r2SCAN-D4/SMD//B3LYP-D4 predicts that the aqueous SiH(OH)2-H + HF reaction (Si-H cleavage) (3 further explicit waters, etchant at 1 mol/L, associative path) (remark: this method missed its lab check; the change with temperature is unreliable) has a log₁₀(k_TST/s⁻¹) per bond (80 °C, [etchant] = 1 M) of 4.7.
r2SCAN-D4/SMD//B3LYP-D4 predicts that the wet-chemical oxidation of the Si-H bond of SiH3-H by H2O2 with added HF in aqueous solution (3 further explicit waters, etchant at 1 mol/L, its parts already together, one-step oxidation) (remark: this method missed its lab check; the change with temperature is unreliable) has a log10(k_Eyring/s⁻¹) per bond at 80 °C with 1 mol/L pre-associated etchant of -2.9.
PBE0-D3(BJ)/SMD//B3LYP-D4 gives the aqueous cleavage of the Si-O bond of Si(OH)F2-OH by H3PO4 with H3O⁺ (3 further explicit waters, etchant at 1 mol/L, its parts already together, associative path) (remark: this method missed its lab check; the change with temperature is unreliable) a log10(k_Eyring/s⁻¹) per bond at 80 °C with 1 mol/L pre-associated etchant of 4.4 and a log10(k_Eyring/s⁻¹) per bond at 160 °C with 1 mol/L pre-associated etchant of 4.2.
ωB97M-V/C-PCM//B3LYP-D4 gives the aqueous cleavage of the Si-Cl bond of Si(SiH3)3-Cl (a cluster model of silicon after a halogen's etch) by OH⁻ (6 further explicit waters, etchant at 1 mol/L, direct path with no adduct) (remark: this method missed its lab check; the change with temperature is unreliable; rough, as its top isn't a saddle) a log₁₀(k_TST/s⁻¹) per bond (80 °C, [etchant] = 1 M) of 6.7.
LC-ωPBE-D3(BJ)/SMD//B3LYP-D4 gives the aqueous cleavage of the In-P bond of In(OH)2(H2O)-PH2 (a cluster model of InP) by HF (no further explicit waters, etchant at 1 mol/L, a path on which the metal first binds the new group) (remark: this method missed its lab check; the metal has fewer neighbors than in many solids, so may react far more easily than its film; the metal may hold too few waters; ωB97M-V's barriers on metals are below measured ones) a log₁₀(k_TST/s⁻¹) per bond (25 °C, [etchant] = 1 M) of -3.2.
DLPNO-CCSD(T)/CBS//B3LYP-D4 plus ωB97M-V/SMD solvation predicts that Ge-Si bond breaking by H2O in the water-solvated GeH2(SiH3)-SiH3 cluster model of SiGe (2 further explicit waters, in pure water, direct path with no adduct) (remark: this method missed its lab check; the change with temperature is unreliable; ωB97M-V's barriers for Ge and SiGe are far above those from measured etch rates) has a log10 of the pseudo-first-order Eyring rate constant per bond in s⁻¹ at 80 °C in pure water of -22.1 and a log10 of the pseudo-first-order Eyring rate constant per bond in s⁻¹ at 160 °C in pure water of -17.0.
LC-ωPBE-D3(BJ)/SMD//B3LYP-D4 gives the scission by HF(aq) with H3PO4(aq) of the Si–N bond in the Si(NH2)F2-NHSiH3 cluster model of SiN_x (3 further explicit waters, etchant at 1 mol/L, its parts already together, associative path) (remark: this method missed its lab check; the change with temperature is unreliable; probably overstates the barrier, as another protonated group would leave first; ωB97M-V's Si-N barriers are far below those from measured etch rates) a log10(k_Eyring/s⁻¹) per bond at 80 °C with 1 mol/L pre-associated etchant of -0.3 and a log10(k_Eyring/s⁻¹) per bond at 160 °C with 1 mol/L pre-associated etchant of 2.3.
PBE0-D3(BJ)/SMD//B3LYP-D4 predicts that Si-O bond breaking by H2O in the water-solvated SiF3-OSi(OH)3 cluster model of SiO2 (no further explicit waters, etchant at 1 mol/L, associative path) (remark: this method missed its lab check; the change with temperature is unreliable) has a log10 of the pseudo-first-order Eyring rate constant per bond in s⁻¹ at 80 °C in pure water of -4.6 and a log10 of the pseudo-first-order Eyring rate constant per bond in s⁻¹ at 160 °C in pure water of -2.3.
ωB97M-V/C-PCM//B3LYP-D4 gives Si–O bond cleavage in Si(OH)3-OSi(OH)3 (a cluster model of SiO2) by HF in aqueous solution (6 further explicit waters, etchant at 1 mol/L, associative path) (remark: this method missed its lab check; the change with temperature is unreliable) a log₁₀(k_TST/s⁻¹) per bond (80 °C, [etchant] = 1 M) of 2.6.
ωB97M-V/C-PCM//B3LYP-D4 predicts that the aqueous cleavage of the Si-O bond of Si-OH at a corner of the cube Si8O12, whose other corners bear H (a cluster model of SiO2) by water (helped by H3PO4) (3 further explicit waters, etchant at 1 mol/L, associative path) (remark: this method missed its lab check; the change with temperature is unreliable) has a log₁₀(k_TST/s⁻¹) per bond (80 °C, [etchant] = 1 M) of -2.0 and a log₁₀(k_TST/s⁻¹) per bond (160 °C, [etchant] = 1 M) of -1.4.
ωB97M-V/C-PCM//B3LYP-D4 gives the Sn(OH)3-OGa(OH)2(H2O) cluster (model of an In-, Ga-, Zn- or Sn-based oxide such as IGZO or ITO) undergoing Sn-O bond cleavage by H3PO4 in aqueous solution (3 further explicit waters, etchant at 1 mol/L, a path on which the metal first binds the new group) (remark: this method missed its lab check; the change with temperature is unreliable; a lower path may exist; the metal has fewer neighbors than in many solids, so may react far more easily than its film; the metal may hold too few waters; ωB97M-V's barriers on metals are below measured ones; forms with a further bridge, which can be much lower, were left out) a log₁₀(k_TST/s⁻¹) per bond (80 °C, [etchant] = 1 M) of -1.2 and a log₁₀(k_TST/s⁻¹) per bond (160 °C, [etchant] = 1 M) of 1.2.
r2SCAN-D4/SMD//B3LYP-D4 gives the aqueous reaction of OH⁻ and N(CH3)4⁺ with Si(NH2)(OH)2-NHSiH3 (a model cluster for Si3N4) that breaks the Si–N bond (3 further explicit waters, etchant at 1 mol/L, its parts already together, associative path) (remark: this method missed its lab check; the change with temperature is unreliable; probably overstates the barrier, as another protonated group would leave first; ωB97M-V's Si-N barriers are far below those from measured etch rates) a log10(k_Eyring/s⁻¹) per bond at 80 °C with 1 mol/L pre-associated etchant of 4.8.
PBE0-D3(BJ)/SMD//B3LYP-D4 predicts that the aqueous cleavage of the Si-O bond of Si(CH=CH2)(CH3)2-OSiH3 (a cluster model of a silylated oxide or low-k film) by water (3 further explicit waters, in pure water, direct path with no adduct) (remark: this method missed its lab check; the change with temperature is unreliable) has a log10 of the pseudo-first-order Eyring rate constant per bond in s⁻¹ at 80 °C in pure water of -8.6 and a log10 of the pseudo-first-order Eyring rate constant per bond in s⁻¹ at 160 °C in pure water of -6.4.
LC-ωPBE-D3(BJ)/SMD//B3LYP-D4 predicts that the aqueous oxidation of the Si-Ge bond of Si(OH)2-Ge on an edge of a ten-atom cage cut from silicon and capped with H, as on a (100) face, with Si elsewhere (a cluster model of SiGe) by H2O2 (3 further explicit waters, etchant at 1 mol/L, multistep oxidation) (remark: this method missed its lab check; the change with temperature is unreliable; ωB97M-V's barriers for Ge and SiGe are far above those from measured etch rates) has a log₁₀(k_TST/s⁻¹) per bond (80 °C, [etchant] = 1 M) of -3.8.
ωB97M-V/C-PCM//B3LYP-D4 gives low-k OSG hydrolysis in water with H3PO4 assisting (cluster Si(CH3)3-OH, Si-O bond broken) (3 further explicit waters, etchant at 1 mol/L, associative path) (remark: this method missed its lab check; the change with temperature is unreliable) a log₁₀(k_TST/s⁻¹) per bond (80 °C, [etchant] = 1 M) of -1.2 and a log₁₀(k_TST/s⁻¹) per bond (160 °C, [etchant] = 1 M) of -0.3.
PBE0-D3(BJ)/SMD//B3LYP-D4 predicts that the aqueous oxidation of the Ge-Ge bond of GeH(OH)2-GeH3 (a cluster model of germanium) by H2O2 with F⁻ (3 further explicit waters, etchant at 1 mol/L, its parts already together, multistep oxidation) (remark: this method missed its lab check; the change with temperature is unreliable; ωB97M-V's barriers for Ge and SiGe are far above those from measured etch rates) has a log10(k_Eyring/s⁻¹) per bond at 80 °C with 1 mol/L pre-associated etchant of -5.0.
r2SCAN-D4/SMD//B3LYP-D4 predicts that the Si(SiH3)3-H + HO2⁻ reaction (aqueous Si-H oxidation, cluster model of Si) (6 further explicit waters, etchant at 1 mol/L, one-step oxidation) (remark: this method missed its lab check; the change with temperature is unreliable) has a log₁₀(k_TST/s⁻¹) per bond (80 °C, [etchant] = 1 M) of 3.4.
PBE0-D3(BJ)/SMD//B3LYP-D4 gives the aqueous cleavage of the Ga-O bond of Ga(OH)2(H2O)-OZn(OH)(H2O)2 (a cluster model of an oxide of In, Ga, Zn or Sn, such as IGZO or ITO) by OH⁻ (3 further explicit waters, etchant at 1 mol/L, hydrolysis) (remark: this method missed its lab check; the change with temperature is unreliable; the metal has fewer neighbors than in many solids, so may react far more easily than its film; the metal may hold too few waters; ωB97M-V's barriers on metals are below measured ones; forms with a further bridge, which can be much lower, were left out) a log₁₀(k_TST/s⁻¹) per bond (80 °C, [etchant] = 1 M) of 8.3.
LC-ωPBE-D3(BJ)/SMD//B3LYP-D4 predicts that the water-phase oxidation of Ge-H in the SiGe model cluster Ge(SiH3)3-H by H2O2 with HCl (3 further explicit waters, etchant at 1 mol/L, its parts already together, one-step oxidation) (remark: this method missed its lab check; the change with temperature is unreliable; ωB97M-V's barriers for Ge and SiGe are far above those from measured etch rates) has a log10(k_Eyring/s⁻¹) per bond at 80 °C with 1 mol/L pre-associated etchant of -9.9.
PBE0-D3(BJ)/SMD//B3LYP-D4 predicts that Si-Si bond cleavage in SiF3-SiH2OH (a cluster model of silicon) by HF in aqueous solution (3 further explicit waters, etchant at 1 mol/L, associative path) (remark: this method missed its lab check; the change with temperature is unreliable) has a log₁₀(k_TST/s⁻¹) per bond (80 °C, [etchant] = 1 M) of -3.3.
PBE0-D3(BJ)/SMD//B3LYP-D4 gives Al–N bond cleavage in Al(NH2)2(NH3)-NHAl(NH2)2(NH3) (a cluster model of AlN) by HCl in aqueous solution (3 further explicit waters, etchant at 1 mol/L, its parts already together, direct path with no adduct) (remark: this method missed its lab check; the change with temperature is unreliable; the metal has fewer neighbors than in many solids, so may react far more easily than its film; the metal may hold too few waters; ωB97M-V's barriers on metals are below measured ones; forms with a further bridge, which can be much lower, were left out) a log10(k_Eyring/s⁻¹) per bond at 80 °C with 1 mol/L pre-associated etchant of -2.9.
ωB97M-V/C-PCM//B3LYP-D4 predicts that aqueous-phase scission of the silicon–oxygen bond in Si(OH)3-OSi(OH)2F (a molecular model for SiO2) by the F⁻ ion (3 further explicit waters, etchant at 1 mol/L, associative path) (remark: this method missed its lab check; the change with temperature is unreliable) has a log₁₀(k_TST/s⁻¹) per bond (80 °C, [etchant] = 1 M) of 6.0.
LC-ωPBE-D3(BJ)/SMD//B3LYP-D4 gives Ga-N bond breaking by H2O in the water-solvated Ga(OH)F(H2O)-NHGa(OH)2(H2O) cluster model of GaN (3 further explicit waters, in pure water, hydrolysis) (remark: this method missed its lab check; the change with temperature is unreliable; the metal has fewer neighbors than in many solids, so may react far more easily than its film; the metal may hold too few waters; ωB97M-V's barriers on metals are below measured ones; forms with a further bridge, which can be much lower, were left out) a log10 of the pseudo-first-order Eyring rate constant per bond in s⁻¹ at 80 °C in pure water of 3.0 and a log10 of the pseudo-first-order Eyring rate constant per bond in s⁻¹ at 160 °C in pure water of 3.0.
LC-ωPBE-D3(BJ)/SMD//B3LYP-D4 predicts that the aqueous cleavage of the In-O bond of InCl2(H2O)-OIn(OH)2(H2O) (a cluster model of In2O3) by HF with H3O⁺ (3 further explicit waters, etchant at 1 mol/L, its parts already together, a path on which the metal first binds the new group) (remark: this method missed its lab check; the change with temperature is unreliable; the metal has fewer neighbors than in many solids, so may react far more easily than its film; the metal may hold too few waters; ωB97M-V's barriers on metals are below measured ones; forms with a further bridge, which can be much lower, were left out) has a log10(k_Eyring/s⁻¹) per bond at 80 °C with 1 mol/L pre-associated etchant of 6.4.
ωB97M-V/C-PCM//B3LYP-D4 predicts that the aqueous cleavage of the Si-Si bond of SiH-Si at a corner of a ten-atom cage cut from silicon and capped with H, as on a (111) face (a cluster model of silicon) by water (helped by NH3) (3 further explicit waters, etchant at 1 mol/L, direct path with no adduct) (remark: this method missed its lab check; the change with temperature is unreliable) has a log₁₀(k_TST/s⁻¹) per bond (80 °C, [etchant] = 1 M) of -2.1.
LC-ωPBE-D3(BJ)/SMD//B3LYP-D4 gives the aqueous cleavage of the Si-H bond of Si(OH)-H on an edge of a ten-atom cage cut from silicon and capped with H, as on a (100) face (a cluster model of silicon) by HF2⁻ with NH4⁺ (3 further explicit waters, etchant at 1 mol/L, its parts already together, direct path with no adduct) (remark: this method missed its lab check; the change with temperature is unreliable) a log10(k_Eyring/s⁻¹) per bond at 80 °C with 1 mol/L pre-associated etchant of -2.7.
PBE0-D3(BJ)/SMD//B3LYP-D4 predicts that the aqueous cleavage of the Hf-O bond of Hf(OH)3-OAl(OH)2(H2O) (a cluster model of doped or mixed HfO2) by HF2⁻ (3 further explicit waters, etchant at 1 mol/L, a path on which the metal first binds the new group) (remark: this method missed its lab check; the change with temperature is unreliable; the metal has fewer neighbors than in many solids, so may react far more easily than its film; the metal may hold too few waters; ωB97M-V's barriers on metals are below measured ones; forms with a further bridge, which can be much lower, were left out) has a log₁₀(k_TST/s⁻¹) per bond (80 °C, [etchant] = 1 M) of 6.4.
ωB97M-V/C-PCM//B3LYP-D4 predicts that aqueous OH⁻ attack on the Si-H bond of SiH(SiH3)2-H, a cluster model of silicon, in the presence of N(CH3)4⁺ (3 further explicit waters, etchant at 1 mol/L, its parts already together, associative path) (remark: this method missed its lab check; the change with temperature is unreliable; rough, as its top isn't a saddle) has a log10(k_Eyring/s⁻¹) per bond at 80 °C with 1 mol/L pre-associated etchant of 2.1.
LC-ωPBE-D3(BJ)/SMD//B3LYP-D4 gives Ge–O bond cleavage of the Ge(GeH3)(OH)2–OGeH3 cluster (native GeOx model) by HF2⁻ in water (3 further explicit waters, etchant at 1 mol/L, associative path) (remark: this method missed its lab check; the change with temperature is unreliable) a log₁₀(k_TST/s⁻¹) per bond (80 °C, [etchant] = 1 M) of 3.8.
LC-ωPBE-D3(BJ)/SMD//B3LYP-D4 predicts that the aqueous oxidation of the Ge-Si bond of GeH3-SiH3 (a cluster model of SiGe) by H2O2 with HCl (3 further explicit waters, etchant at 1 mol/L, its parts already together, one-step oxidation) (remark: this method missed its lab check; the change with temperature is unreliable; ωB97M-V's barriers for Ge and SiGe are far above those from measured etch rates) has a log10(k_Eyring/s⁻¹) per bond at 80 °C with 1 mol/L pre-associated etchant of -11.2.
PBE0-D3(BJ)/SMD//B3LYP-D4 predicts that the aqueous cleavage of the Ga-O bond of Ga(OH)2(H2O)-OIn(OH)2(H2O) (a cluster model of an oxide of In, Ga, Zn or Sn, such as IGZO or ITO) by H2O2 (keeping its O-O bond) (3 further explicit waters, etchant at 1 mol/L, a path on which the metal first binds the new group) (remark: this method missed its lab check; the change with temperature is unreliable; the metal has fewer neighbors than in many solids, so may react far more easily than its film; the metal may hold too few waters; ωB97M-V's barriers on metals are below measured ones; forms with a further bridge, which can be much lower, were left out) has a log₁₀(k_TST/s⁻¹) per bond (80 °C, [etchant] = 1 M) of 6.0.
ωB97M-V/C-PCM//B3LYP-D4 predicts that Si-C cleavage by F⁻(aq) in SiF3-C(SiH3)3 (cluster model for SiC or SiCO) (3 further explicit waters, etchant at 1 mol/L, associative path) (remark: this method missed its lab check; the change with temperature is unreliable; rough, as its top isn't a saddle) has a log₁₀(k_TST/s⁻¹) per bond (80 °C, [etchant] = 1 M) of -1.6.